{"formula": "thermal molybdenum ALD on Mo(321) with allyl(cyclopentadienyl)molybdenum dicarbonyl followed by H₂", "case": "doses: 10 Pa for 2 s then 100 Pa for 10 s, with 5 s purges", "xc": "a mean-field microkinetic model on rev-vdW-DF2 (worse than guessing on published processes)", "remark": "this model missed its lab check; every site acts as a step edge in the model; the precursor already loosens a ligand as it lands; the model has no sink for the precursor's carbon, so any that stays limits growth; saturation is unsure, as dense layers rebuild the surface; no growth of Mo, with solid C favoured; that may be false, as this functional puts deposition too far uphill", "net Mo growth per cycle (100 °C) [atoms/nm²]": 0.00, "net Mo growth per cycle (200 °C) [atoms/nm²]": 0.00, "net Mo growth per cycle (400 °C) [atoms/nm²]": 0.015}
{"formula": "thermal ALD process for MoSi₂ with MoOCl₄ as the first precursor and SiH₂I₂ as the second reactant on Si-terminated tetragonal MoSi₂(112)", "case": "doses: 10 Pa for 2 s then 100 Pa for 10 s, with 5 s purges", "xc": "a mean-field microkinetic model on r2SCAN+rVV10//rev-vdW-DF2 (worse than guessing on published processes)", "remark": "this model missed its lab check; some by-products' volatility is assumed; saturation is unsure, as dense layers rebuild the surface; no growth of MoSi2, with solid SiO2 favoured; that may be false, as this functional puts deposition too far uphill; not yet steady", "net Mo growth per cycle (300 °C) [atoms/nm²]": -0.0062, "net Si growth per cycle (300 °C) [atoms/nm²]": 0.0070}
{"formula": "Mo₃Si film grown by thermal ALD from sequential MoI₄ and SiH₄ exposures, in that order, on Si-terminated Mo₃Si(110)", "case": "doses: 10 Pa for 2 s then 100 Pa for 10 s, with 5 s purges", "xc": "a mean-field microkinetic model on rev-vdW-DF2 (worse than guessing on published processes)", "remark": "this model missed its lab check; growth from the precursor alone may be false; some by-products' volatility is assumed; by-products leave only because the model's crowding weakens their binding; unlimited, CVD-like growth from an endless supply of gas, off the film's composition, with solid MoI2 favoured", "net Mo growth per cycle (300 °C) [atoms/nm²]": 320, "net Si growth per cycle (300 °C) [atoms/nm²]": 640}